* cubic ordered Sn₀.₅Si₂.₅N₄ (F-43m, #216): GGA-PBEsol calculated density 4.847 g/cc, average nearest-neighbor distance 1.856 Å, cell parameter a 7.983 Å, average distance from the Sn site to its 4 nearest neighbors 1.966 Å
* triclinic CuCoCl₃I (P1, #1): GGA-PBEsol calculated density 3.642 g/cc, average nearest-neighbor distance 2.243 Å, cell parameter a 5.579 Å, b 5.795 Å, length of lattice vector c 6.244 Å, average distance from the Co site to its 3 nearest neighbors 2.181 Å
* tetragonal Ba₂Ag₄CuGe₃ (P-4m2, #115): r²SCAN calculated density 7.230 g/cc, average nearest-neighbor distance 2.823 Å, cell parameter a 4.623 Å, length of lattice vector c 10.61 Å, mean first-shell distance ⟨R⟩ for the Ag site 2.661 Å
* tetragonal Al₄SnSiS₂ (I-4, #82): HSE calculated density 2.865 g/cc, average nearest-neighbor distance 2.444 Å, cell parameter a 5.669 Å, length of lattice vector c 11.50 Å, average distance from the S site to its 4 nearest neighbors 2.431 Å